Calculated properties

Formula  Symmetry  Case  Method  Remark  Result
beta-gallia  -  Ni atom occupying a Ga lattice site, energetically preferred configuration in each charge state  DD-r²SCAN  the supercell may bias an open shell's anisotropy; not checked against measurements  lowest eigenvalue of the elastic dipole tensor in charge state -1, with the Fermi level at the VBM (positive for lattice expansion) 2.4 eV; elastic dipole tensor, middle principal component, q = -1, E_F at VBM, positive if the defect expands the lattice 3.4 eV; largest principal elastic dipole component, q = -1, Fermi level referenced to and set at the VBM (positive sign for lattice dilation) 4.1 eV
4H-carborundum  -  Cl atom occupying a C lattice site complexed with an O interstitial defect, energetically preferred configuration in each charge state  HSE  not checked against measurements  lowest eigenvalue of the elastic dipole tensor in charge state +3, with the Fermi level at the VBM (positive for lattice expansion) 11.4 eV; elastic dipole tensor, middle principal component, q = +3, E_F at VBM, positive if the defect expands the lattice 28.9 eV; largest principal elastic dipole component, q = +3, Fermi level referenced to and set at the VBM (positive sign for lattice dilation) 47.8 eV
wurtzite gallium mononitride  P6₃mc  Ge atom occupying a Ga lattice site complexed with a vacancy on the Ga sublattice, energetically preferred configuration in each charge state  HSE  not checked against measurements  lowest eigenvalue of the elastic dipole tensor in charge state -2, with the Fermi level at the VBM (positive for lattice expansion) 1.3 eV; elastic dipole tensor, middle principal component, q = -2, E_F at VBM, positive if the defect expands the lattice 1.8 eV; largest principal elastic dipole component, q = -2, Fermi level referenced to and set at the VBM (positive sign for lattice dilation) 4.9 eV
alpha-Al2O3  R-3c  Br on O's site, in its lowest form at each charge  DD-r²SCAN  not checked against measurements  lowest eigenvalue of the elastic dipole tensor in charge state +1, with the Fermi level at the VBM (positive for lattice expansion) 17.2 eV; elastic dipole tensor, middle principal component, q = +1, E_F at VBM, positive if the defect expands the lattice 25.1 eV; largest principal elastic dipole component, q = +1, Fermi level referenced to and set at the VBM (positive sign for lattice dilation) 40.3 eV
monoclinic zirconium oxide  P2₁/c  Hg atom occupying a Zr lattice site, energetically preferred configuration in each charge state  DD-r²SCAN  not checked against measurements  lowest eigenvalue of the elastic dipole tensor in charge state -2, with the Fermi level at the VBM (positive for lattice expansion) 7.1 eV; elastic dipole tensor, middle principal component, q = -2, E_F at VBM, positive if the defect expands the lattice 12.7 eV; largest principal elastic dipole component, q = -2, Fermi level referenced to and set at the VBM (positive sign for lattice dilation) 18.8 eV
monoclinic hafnium dioxide  P2₁/c  vacancy on the Hf sublattice complexed with a Li interstitial defect, energetically preferred configuration in each charge state  r²SCAN  not checked against measurements  lowest eigenvalue of the elastic dipole tensor in charge state -1, with the Fermi level at the VBM (positive for lattice expansion) -5.9 eV; elastic dipole tensor, middle principal component, q = -1, E_F at VBM, positive if the defect expands the lattice 1.0 eV; largest principal elastic dipole component, q = -1, Fermi level referenced to and set at the VBM (positive sign for lattice dilation) 10.2 eV
rutile germanium oxide  P4₂/mnm  As atom occupying a Ge lattice site complexed with a H interstitial defect, energetically preferred configuration in each charge state  DD-r²SCAN  the pair may not be bound; not checked against measurements  lowest eigenvalue of the elastic dipole tensor in charge state +2, with the Fermi level at the VBM (positive for lattice expansion) 1.6 eV; elastic dipole tensor, middle principal component, q = +2, E_F at VBM, positive if the defect expands the lattice 2.5 eV; largest principal elastic dipole component, q = +2, Fermi level referenced to and set at the VBM (positive sign for lattice dilation) 9.0 eV
MnP-type NiSi  Pnma  Ru on Ni's site  RPBE  not checked against measurements  minimum principal component of the elastic dipole tensor (positive = expansive) 2.2 eV; second-largest principal component of the elastic dipole tensor (positive if the defect expands the lattice) 4.1 eV; maximum eigenvalue of the elastic dipole tensor P_ij (positive = expansive) 6.9 eV
B1 magnesium monoxide  -  Hf atom occupying a Mg lattice site, energetically preferred configuration in each charge state  r²SCAN  the supercell may bias an open shell's anisotropy; not checked against measurements  lowest eigenvalue of the elastic dipole tensor in charge state 0 (positive for lattice expansion) 6.5 eV; middle principal value of the elastic dipole tensor P_ij at q = 0 (positive = expands the crystal) 9.9 eV; maximum eigenvalue of the elastic dipole tensor P_ij for q = 0 (positive = expansive) 15.1 eV
wurtzite aluminium nitride  P6₃mc  Mg atom occupying an Al lattice site complexed with a vacancy on the Al sublattice, energetically preferred configuration in each charge state  DD-r²SCAN  the spin is unsure; not checked against measurements  lowest eigenvalue of the elastic dipole tensor in charge state -1, with the Fermi level at the VBM (positive for lattice expansion) 5.1 eV; elastic dipole tensor, middle principal component, q = -1, E_F at VBM, positive if the defect expands the lattice 17.0 eV; largest principal elastic dipole component, q = -1, Fermi level referenced to and set at the VBM (positive sign for lattice dilation) 17.5 eV
alpha-quartz SiO2  P3221  interstitial O, in its lowest form at each charge  HSE  the supercell may bias an open shell's anisotropy; not checked against measurements  lowest eigenvalue of the elastic dipole tensor in charge state -1, with the Fermi level at the VBM (positive for lattice expansion) -2.7 eV; elastic dipole tensor, middle principal component, q = -1, E_F at VBM, positive if the defect expands the lattice 0.4 eV; largest principal elastic dipole component, q = -1, Fermi level referenced to and set at the VBM (positive sign for lattice dilation) 7.2 eV
c-elemental silicon  -  Al at a substitutional site complexed with a F interstitial defect, energetically preferred configuration in each charge state  HSE  -  lowest eigenvalue of the elastic dipole tensor in charge state 0 (positive for lattice expansion) 7.7 eV; middle principal value of the elastic dipole tensor P_ij at q = 0 (positive = expands the crystal) 7.7 eV; maximum eigenvalue of the elastic dipole tensor P_ij for q = 0 (positive = expansive) 16.7 eV